First-principles data

## PdTa in R3̄m, no. 166
LDA+SOC results
electronic density of states near the Fermi level (within about 0.2 eV): 0.773 states/eV per atom
average Fermi velocity: 5.174 10⁵ m/s
shear modulus (VRH average): 74.97 GPa
polycrystalline Young's modulus (Hill): 202.8 GPa
relative energy vs. the P4/nmm polymorph: 216.2 meV atom⁻¹
ν_VRH: 0.353

## Sc₄Sb₃Se in Cmmm, no. 65
AM05 results
electronic density of states near the Fermi level (within about 0.2 eV): 0.329 states/eV per atom

## 1T-VSe₂, pressure: 0.5 GPa
PBEsol results
electronic density of states near the Fermi level (within about 0.2 eV): 0.564 states/eV per atom
average Fermi velocity: 2.974 10⁵ m/s
spin polarization near the Fermi level: -0.06 %
highest spin moment of any atom: 0.713 Bohr magnetons

## MnPt2Sn in Fm-3m
PBEsol results
electronic density of states near the Fermi level (within about 0.2 eV): 0.519 states/eV per atom
average Fermi velocity: 6.458 10⁵ m/s
spin polarization near the Fermi level: -23.73 %
highest spin moment of any atom: 3.771 Bohr magnetons